First-principles data

1. (101)-oriented alpha-cristobalite SiO2 with 4.9 Q3 Si-OH surface sites per nm², band of the O-H stretch of OH bonded to Hf (the 3rd highest in wavenumber of 3 such; one mode per cell) at the reacting site before the step Hf-O-H* + ZrCl4 → Hf-O-ZrCl3* + HCl (earlier: HfCl4 binds at O-H and loses Cl as HCl, then H2O replaces the grafted group's Cl with OH, releasing HCl (three times)), 1.6 nm² supercell: r2SCAN+rVV10 ⟨d⟩ of the stretching bonds 0.962 Å, Cartesian interatomic force constant along the bond 49.6 eV/Å²
2. H-covered Si(001)-2×1, band of the Si-B stretch of BH2 bonded to two Si (mixed with the motion of the slab's own bonds; the lower in wavenumber of 2 such; one mode per cell) at the reacting site after the step BH3(g) + H* → BH2* + H2(g) (at a surface Si atom), 2.4 nm² cell: PBEsol (remark: the product may have lower forms) ⟨d⟩ of the stretching bonds 2.073 Å
3. β-Si3N4(0001) covered with NH2 (6.0 nm⁻²) and NH (6.0 nm⁻²), band of the antisymmetric N-H stretch of weakly hydrogen-bonded NH2 bonded to Si (3 modes per cell) at the reacting site before the step N-H* + Hf(OMe)4 → N-Hf(OMe)3* + MeOH, 1.5 nm² supercell: PBEsol ⟨d⟩ of the stretching bonds 1.023 Å